{"compound": "C-type Y₂O₃", "system": "Cl at an interstitial site (Clᵢ)", "method": "r2SCAN with HSE06 band edges + a polaron self-interaction correction", "remark": "a lower state may be missing; the guest may have taken a host atom's site; a charge may not be stable", "ZPL energy for electron capture by the 0 charge state [eV]": 3.97, "lattice reorganization energy λ (e⁻ capture, initial q = 0) [eV]": 1.43, "average phonon energy for electron capture in charge state 0 [meV]": 62, "S (Huang–Rhys, lower bound) for e⁻ capture at q = 0": 23.3, "configuration-coordinate crossing-point barrier for electron capture by the 0 charge state [eV]": 1.12, "PL FWHM (300 K, electron capture, initial charge 0) [eV]": 0.77}
{"compound": "3C-SiC", "space_group": "F-43m", "system": "Ba dopant on a C site (BaC)", "method": "r2SCAN with HSE06 band edges", "remark": "an unsure finite-size correction", "ZPL energy for electron capture by the +3 charge state [eV]": 1.12, "lattice reorganization energy λ (e⁻ capture, initial q = +3) [eV]": 0.15, "PL FWHM (300 K, electron capture, initial charge +3) [eV]": 0.21}
{"compound": "MgAl₂O₄ spinel", "system": "Ge dopant on a Mg site (GeMg)", "method": "r2SCAN with HSE06 band edges", "ZPL energy for hole capture by the 0 charge state [eV]": 4.44, "E_rel (h⁺ capture at q = 0) [eV]": 1.40, "average phonon energy for hole capture in charge state 0 [meV]": 78, "Huang–Rhys factor (lower bound) for hole capture in the 0 charge state": 18.0, "ΔE_b (classical, nonradiative hole capture, q = 0) [eV]": 1.65, "photoluminescence linewidth at 300 K for recombination of a valence-band hole with the defect in charge state 0 [eV]": 0.81}
{"compound": "wurtzite ZnO", "system": "Mn at an interstitial site (Mnᵢ)", "method": "r2SCAN with HSE06 band edges", "remark": "a lower state may be missing; an unsure finite-size correction", "ZPL energy for electron capture by the +3 charge state [eV]": 1.97, "lattice reorganization energy λ (e⁻ capture, initial q = +3) [eV]": 1.13, "average phonon energy for electron capture in charge state +3 [meV]": 48, "S (Huang–Rhys, lower bound) for e⁻ capture at q = +3": 23.4, "configuration-coordinate crossing-point barrier for electron capture by the +3 charge state [eV]": 0.16, "PL FWHM (300 K, electron capture, initial charge +3) [eV]": 0.64}
{"compound": "2H-WSe₂", "space_group": "P6₃/mmc", "system": "Cl dopant on a Se site (ClSe)", "method": "DD-RSH-CAM", "remark": "not converged with the cell's size; this method missed its lab check on levels", "ZPL energy for hole capture by the 0 charge state [eV]": 1.22, "E_rel (h⁺ capture at q = 0) [eV]": 0.20, "average phonon energy for hole capture in charge state 0 [meV]": 20, "Huang–Rhys factor (lower bound) for hole capture in the 0 charge state": 9.7, "ΔE_b (classical, nonradiative hole capture, q = 0) [eV]": 1.32, "E_em (radiative h⁺ capture, initial charge 0) [eV]": 1.02}
{"compound": "alpha-Si₃N₄", "system": "Ag dopant on a Si site (AgSi), on the 6c site with 4 N neighbours at a mean 1.74 Å", "method": "HSE06 hybrid DFT", "ZPL energy for hole capture by the -3 charge state [eV]": 3.42, "E_rel (h⁺ capture at q = -3) [eV]": 0.95, "average phonon energy for hole capture in charge state -3 [meV]": 67, "ΔE_b (classical, nonradiative hole capture, q = -3) [eV]": 1.62, "E_em (radiative h⁺ capture, initial charge -3) [eV]": 2.48, "photoluminescence linewidth at 300 K for recombination of a valence-band hole with the defect in charge state -3 [eV]": 0.64}
{"compound": "α-Ga₂O₃", "system": "Ag dopant on a Ga site (AgGa)", "method": "DD-RSH-CAM", "ZPL energy for hole capture by the -1 charge state [eV]": 3.04, "E_rel (h⁺ capture at q = -1) [eV]": 1.02, "average phonon energy for hole capture in charge state -1 [meV]": 58, "Huang–Rhys factor (lower bound) for hole capture in the -1 charge state": 17.6, "ΔE_b (classical, nonradiative hole capture, q = -1) [eV]": 1.00, "E_em (radiative h⁺ capture, initial charge -1) [eV]": 2.02}
{"compound": "magnesium oxide MgO", "space_group": "Fm-3m", "system": "Ni dopant on a Mg site (NiMg)", "method": "DD-RSH-CAM", "remark": "this method missed its lab check on levels", "ZPL energy for electron capture by the +1 charge state [eV]": 6.70, "lattice reorganization energy λ (e⁻ capture, initial q = +1) [eV]": 1.37, "average phonon energy for electron capture in charge state +1 [meV]": 78, "S (Huang–Rhys, lower bound) for e⁻ capture at q = +1": 17.5, "configuration-coordinate crossing-point barrier for electron capture by the +1 charge state [eV]": 5.19, "peak emission energy E_em for electron capture at charge +1 (if radiative) [eV]": 5.33}
{"compound": "fluorite CaF₂", "system": "N dopant on a F site (NF)", "method": "r2SCAN with HSE06 band edges", "ZPL energy for hole capture by the -1 charge state [eV]": 5.67, "E_rel (h⁺ capture at q = -1) [eV]": 1.49, "average phonon energy for hole capture in charge state -1 [meV]": 44, "Huang–Rhys factor (lower bound) for hole capture in the -1 charge state": 34.1, "ΔE_b (classical, nonradiative hole capture, q = -1) [eV]": 2.93, "photoluminescence linewidth at 300 K for recombination of a valence-band hole with the defect in charge state -1 [eV]": 0.73}
{"compound": "rhombohedral InSe", "system": "Mo at an interstitial site (Moᵢ)", "method": "HSE06 hybrid DFT", "remark": "a lower state may be missing; this method missed its lab check on levels", "ZPL energy for hole capture by the +1 charge state [eV]": 0.75, "E_rel (h⁺ capture at q = +1) [eV]": 0.17, "average phonon energy for hole capture in charge state +1 [meV]": 17, "Huang–Rhys factor (lower bound) for hole capture in the +1 charge state": 9.8, "ΔE_b (classical, nonradiative hole capture, q = +1) [eV]": 0.49, "E_em (radiative h⁺ capture, initial charge +1) [eV]": 0.58}
{"compound": "α-AlF₃", "system": "Sn dopant on an Al site (SnAl)", "method": "DD-RSH-CAM", "remark": "a charge may not be stable; this method missed its lab check on levels", "ZPL energy for hole capture by the 0 charge state [eV]": 10.36, "E_rel (h⁺ capture at q = 0) [eV]": 2.53, "average phonon energy for hole capture in charge state 0 [meV]": 77, "Huang–Rhys factor (lower bound) for hole capture in the 0 charge state": 32.7, "ΔE_b (classical, nonradiative hole capture, q = 0) [eV]": 6.05, "E_em (radiative h⁺ capture, initial charge 0) [eV]": 7.83}
{"compound": "orthorhombic Ta₃N₅", "system": "Cu at an interstitial site (Cuᵢ)", "method": "HSE06 hybrid DFT", "remark": "a lower state may be missing; this method missed its lab check on levels", "ZPL energy for electron capture by the +2 charge state [eV]": 1.71, "lattice reorganization energy λ (e⁻ capture, initial q = +2) [eV]": 0.59, "average phonon energy for electron capture in charge state +2 [meV]": 62, "S (Huang–Rhys, lower bound) for e⁻ capture at q = +2": 9.4, "configuration-coordinate crossing-point barrier for electron capture by the +2 charge state [eV]": 0.54, "peak emission energy E_em for electron capture at charge +2 (if radiative) [eV]": 1.12}